Simulation summary

zinc-blende InP (space group F-43m), interstitial Cu, charge +1 by HSE06 hybrid DFT (remark: rough, as it relaxed to another structure than r2SCAN's; that move may be an artifact of one k-point) -> distance between Cu and its nearest P neighbour 2.52 Å, Cu–P stretching force constant for the nearest P atom 0.8 eV/Å², 2nd to 4th shortest Cu–P interatomic distance 2.54 Å, Cu–P stretching force constant for the 2nd to 4th nearest P atoms 0.7 eV/Å², nearest-neighbor Cu–In distance (3 In atoms) 3.03 Å, stretching force constant between copper and each of its 3 nearest indium atoms 0.9 eV/Å²
AuGa2 (space group Fm-3m), (111) top surface, current along [10-1], single crystal with fully diffuse surfaces by r²SCAN + a Boltzmann size-effect model (remark: not checked against measurements; its bulk resistivity comes from a calculation that missed its lab check) -> resistivity of a 5 nm wide square wire at 295 K 33.3 μΩ cm, resistivity of a 10 nm wide square wire at 295 K 21.5 μΩ cm, resistivity of a 20 nm wide square wire at 295 K 15.6 μΩ cm